Computed values

formula; space group; system; functional; remark; result
Al at the coincidence interface of Ir(111) with cubic (3C) SiC(111) terminated by Si; -; solute replacing the most open Ir atom, one per 0.77 nm², 4:3 surface-cell coincidence, 30° rotation, strain on SiC 1.9% and 1.9%; DFT-r2SCAN; "not checked against measurements; an idealized interface, with no sites tried inside the SiC"; energy of the segregated solute minus that of the solute on a substitutional site in bulk Ir -0.30 eV
amorphous InGaZnO4 slab with an areal density of 6.9 OH per nm²; -; etch step HF(g) → F (on 1 In) + H (on 1 O) (HF splitting its H-F bond, starting over In and O), 1.16 nm² surface cell; r²SCAN+rVV10; "not checked against measurements; one patch of a glass that a learned potential made; the surface is metastable, as it has a lower form"; "E_ads of the reactant prior to reaction (more negative = stronger binding) -0.68 eV; ΔE_rxn (separated reactants → product) -0.89 eV"
ScPtIn; P-62m, #189; structure optimized with r2SCAN; r²SCAN + Boltzmann transport with a constant relaxation time; "this method missed its lab check on Hall coefficients for a constant mean free path; so anisotropic that a polycrystal's value can lie far from the mean"; "normal Hall coefficient at 295 K (low field along a, negative for n-type conduction) 1.54 ×10⁻¹⁰ m³/C; ordinary part of the weak-field Hall coefficient at 295 K for H//c (R_H < 0 if electron-like) 15.7 ×10⁻¹⁰ m³/C; ordinary Hall coefficient R_0 in the weak-field limit at 295 K, averaged over directions (negative for electron-like carriers) 6.25 ×10⁻¹⁰ m³/C"
the reaction Rh(MeCp)(chd)(g) + 5/4 HCHO(g) → Rh(s) + 2 C6H6(g) + 5/4 CO(g) + 11/4 H2(g); -; chd: 1,3-cyclohexadiene; RPBE//rev-vdW-DF2; this method missed its lab check, putting depositions too far uphill; "electronic reaction energy ΔE_r -0.16 eV; reaction Gibbs energy at 200 °C with all gaseous species at partial pressures of 1 bar -2.99 eV; reaction Gibbs energy at 300 °C with all gaseous species at partial pressures of 1 bar -3.46 eV; reaction Gibbs energy at 400 °C with all gaseous species at partial pressures of 1 bar -3.94 eV"
(Al, Ta)-codoped t-HfO2 (P42/nmc) with dopants on 12.5% and 12.5% of cation sites, respectively; -; cell and ions relaxed to zero stress, single Hf24Al4Ta4O64 SQS cell; r²SCAN+rVV10; the tetragonal cell is distorted, and is tetragonal only on average; "mean BEC of Al 3.29 e; mean BEC of Hf 5.12 e; mean BEC of Ta 6.09 e; mean BEC of O -2.51 e"
bare SrO-terminated tetragonal SrTiO3(001); -; "etch step *Sr + *OH + HCl(g) → *Sr-Cl + H2O(g) (HCl turning OH into H2O, with its Cl going to Sr; once the site has reacted with 1 HCl), 1.21 nm² surface cell"; RPBE//r²SCAN+rVV10; "not checked against measurements; a barrierless path may exist; a higher saddle may lie on the way; the saddle covers only a later part of the step; the saddle covers only part of the step"; reverse activation energy from the adsorbed products 1.59 eV
N2 molecule at an interstitial site in amorphous InGaZnO with an In:Ga:Zn ratio of 1:1:4; -; next to a cavity, relaxed structure at charge 0: N2 molecule bound to Zn through one N at 2.30 Å, other N not metal-bound, E_F at CBM, vs. N2(g); DD-PBE0; "a learned potential made the glass; not checked against measurements; without dispersion; one site in one model"; formation energy in charge state 0 0.96 eV
bare W(110) surface; -; 1,3-dimethylimidazol-2-ylidene adsorbed, surface cell area 1.13 nm², p = 10 Pa; transition-state theory on rev-vdW-DF2//r²SCAN+rVV10; this method missed its lab check on desorption; log10 θ_mol,eq (fractional, non-reactive) at 250 °C 0.0
the reaction Co(CO)3* → Co(CO)2* + CO* on Si-terminated CoSi2(111) precovered with 16.1 Si per nm²; -; 1.12 nm² cell; harmonic transition-state theory on r²SCAN+rVV10//rev-vdW-DF2; the same calculation in rev-vdW-DF2 missed its lab check on clean surfaces' barriers; "lg(k_fwd/s⁻¹) at 200 °C 10.0; lg(k_fwd/s⁻¹) at 300 °C 10.5; lg(k_fwd/s⁻¹) at 400 °C 10.9; log10 of the site-normalized backward rate constant in s⁻¹ at unit coverages, 300 °C 8.7"
oxidative addition IrH(CO)3(g) + H2O(g) → IrH2(OH)(CO)3(g); -; -; ωB97X-D3(BJ); -; "O···H distance for the cleaved bond in the product 2.57 Å; O-H Mayer BO (cleaved bond, product) 0.00; distance between the newly bonded Ir and O atoms in the product 2.04 Å; Mayer bond index for the Ir-O bond formed in the product 0.74; distance between the newly bonded Ir and H atoms in the product 1.60 Å; Mayer bond index for the Ir-H bond formed in the product 0.83"
gaseous BiBr3; -; name: bismuth tribromide; ωB97X-D3(BJ); -; "Hirshfeld atomic charge of Bi 0.53 e; charge on each bromine atom by Hirshfeld partitioning -0.18 e"
MoCl5 on an amorphous SiO2 film surface with [OH] = 4.1 nm⁻²; -; adsorbed as the whole molecule, 0.69 per square nanometre; rev-vdW-DF2//r²SCAN+rVV10; "the same calculation in r2SCAN+rVV10 missed its lab check; one small patch, and a learned potential made the glass; the surface is metastable, as it has a lower form"; electronic adsorption energy ΔE_ads, exothermic negative -0.86 eV
gas-phase ion-pair formation e⁻ + ZrEtCl3 → ZrEtCl2⁺ + Cl⁻ + e⁻; -; -; PBE0-D3(BJ)//ωB97X-D3(BJ); not checked against measurements; minimum energy thermochemically required for the reaction at 0 K 8.26 eV
TiN(111) with a complete O monolayer at the would-be N positions and 1/3 ML of H bound to O; -; "surface O atom (bonded to 3 Ti, and to Hf of the adsorbate; 0.1 Å above the adsorbate-free surface's top heavy atom) beside intact adsorbed Hf(OMe)4, adsorbate coverage of 1.08 per nm²"; r²SCAN+rVV10; an idealized termination; "smallest bond length d(O–Ti) 2.10 Å; distance from O to its farthest bonded Ti neighbor 2.11 Å; distance from surface O to the bonded Hf atom of the adsorbate 2.16 Å"
Mo(110) with an adlayer of H atoms; -; surface cell area 1.12 nm²; r²SCAN+rVV10//rev-vdW-DF2; -; "E_form per adsorbate (mean, 15.2 nm⁻², H2(g) reference) -0.77 eV; E_form per adsorbate (mean, 16.9 nm⁻², H2(g) reference) -0.70 eV"
gaseous MoO(NH2)2; -; name: diamidooxomolybdenum; PBE0-D3(BJ)//ωB97X-D3(BJ); not checked against measurements; vertical detachment energy of the anion 0.93 eV
the reaction CH3NH* → CH3* + NH* on Al/Sc-terminated Al3Sc(111); -; -; rev-vdW-DF2; this method missed its lab check; transition-state energy relative to the adsorbed reactant 1.31 eV
isolated slab with 12 metal-atom layers built from bulk antipolar Pbca HfO2 in the (201) orientation; -; indexed with a = 10.0 Å, b = 5.2 Å, c = 5.0 Å, no adsorbates; one-shot HSE06 on r²SCAN+rVV10 orbitals and geometries; "this method missed its lab check; the k-mesh can miss a band edge"; IP (bulk VBM, average of both sides) 7.19 eV
second transition state in the aqueous cleavage of the Si-O bond of Si(OH)3-OH by H3PO4 with H3O⁺; -; "3 further explicit waters, etchant at 1 mol/L, its parts already together, associative path; at this point: Si-O breaks"; ωB97M-V/SMD//B3LYP-D4; -; "WBI(Si–O_leaving) 0.25; IAO charge on the central Si atom 1.92 e; partial charge on the leaving oxygen from intrinsic atomic orbital analysis -0.74 e"
YCu2Si2; I4/mmm, #139; structure optimized with r2SCAN; DFT-HSE06; -; "a-axis ρ₀λ figure of merit in the constant-mean-free-path approximation 17.4 ×10⁻¹⁶ Ω m²; c-axis ρ₀λ figure of merit in the constant-mean-free-path approximation 15.0 ×10⁻¹⁶ Ω m²; ρλ product (constant mean free path, from the direction-averaged conductivity) 16.5 ×10⁻¹⁶ Ω m²"
wurtzite ZnO with 4.17% of the anions replaced by Se; -; σ = 0, Zn48O46Se2 supercell; r²SCAN+rVV10; -; "density ρ 5.801 g/cm^3; effective polar phonon frequency normal to the c axis 392 cm⁻¹; effective polar phonon frequency along c 369 cm⁻¹"
reaction Ta((CH3)3CN)* → Ta(CH3C(CH2)(CH3)N)* + H* on Al-terminated Al3Ta(110); -; -; rev-vdW-DF2; this method puts whole depositions too far uphill; ΔE_r (each adsorbed species calculated separately) 0.59 eV
4H-SiC; P6_3mc, #186; C-site O complexed with Si-site As, 4H polytype, charge +2, spin 1/2, on the hexagonal site of C and the quasi-cubic site of Si, about Cs symmetry, nucleus: O with 3 Si at 1.84 to 1.85 Å, part of the defect, 2.56 Å from the atom with the most spin; r²SCAN on HSE06 geometries; in a test radical the isotropic part was over 25% off the all-electron value; "isotropic ¹⁷O hyperfine constant A_iso -112 MHz; anisotropic ¹⁷O hyperfine coupling constant b (A∥ = a + 2b) -14.4 MHz"
Σ9 (114)[1-10] symmetric tilt grain boundary in diamond-cubic Ge; -; -; DFT-r2SCAN; "not checked against measurements; a lower structure may exist; may depend on the cell's size; the boundary is a wide layer"; work of decohesion to relaxed, pristine free surfaces 2.28 J m-2